NaSmGeO4 (space group #62), neutral Vac_O by r2SCAN (remark: 4f moments left out) => total magnetic moment change ΔM upon vacancy formation 0.00 Bohr magnetons
Ga3GeCN3 (space group Pm), (013) surface by r2SCAN => surface energy σ 2.05 J/m^2
Ra3Er2O5Br2 (space group I4/mmm) by r2SCAN => crystal density 7.97 g/cm³, signed distance to the hull of all other phases (positive above) -11 meV atom⁻¹
Ca2InAsN4 (space group P21) by HSE06 => net spin moment 0.00 μB/atom